Q: What does PBE give for an ultrathin sheet of SnBiSbTe4?
A: The electron effective mass is 0.11 m_0.

Experiment gives GaN (P63mc) a band gap of 3.44 eV (2H, direct).
Q: What does GW (G₀W₀@PBE) give for hexagonal GaN?
A: The computed direct gap E_g,dir is 3.124 eV.

Task: estimate the PBE result for CoNi2Al3 (P21/m).
Answer: electronic density of states near the Fermi level (within about 0.4 eV) 0.564 states/eV per atom

Task: estimate the PBE+U result for Mg3Fe9O16 (C222).
Answer: maximum local spin moment 4.300 μ_B

Q: What does LDA give for BeFeNi2 (P4/mmm) (+2.25% biaxial strain in the (001) plane)?
A: The electronic density of states near the Fermi level (within about 0.2 eV) is 0.605 states/eV per atom, the near-E_F spin polarization is -25.35 % and the maximum local spin moment is 2.515 μ_B.

Task: estimate the r2SCAN result for Ge2Cd2SeTe3 (Pmmm) (remark: doubtful).
Answer: electronic density of states near the Fermi level (within about 0.2 eV) 0.140 states/eV per atom

Task: estimate the PBEsol result for W2Mo2Ge3Si5 (Pm) (+3% uniaxial strain along [010]).
Answer: longest center-to-vertex distance in the W coordination polyhedron 2.709 Å and average transverse strain -0.390 %

Q: What does HSE03 give for Co3Cu3Cd2N2 (P-4m2) (+2.4% biaxial strain in the (001) plane, other dimensions held)?
A: The maximum local spin moment is 1.718 μ_B.